Calculated properties

compound, system, method, remark, "E_B(In 3d) − ⟨E_B(In 3d, defect-free film)⟩ [eV]"
a-InGaZnO4 at a low density of 5.53 g/cm³, "In atom (with a share of the trapped electrons; neighbours O at 2.08, 2.12, 2.29 and 2.45 Å; nearest metal In at 2.75 Å; 1.55 Å from the defect) at an O vacancy (charge 0; the missing O was bonded to 2 In and 1 Ga; nearest metals In at 1.5 Å, In at 2.0 Å, Ga at 2.9 Å, Ga at 3.2 Å and In at 3.2 Å)", r²SCAN ΔSCF, not checked against measurements; a learned potential made the glass, -0.27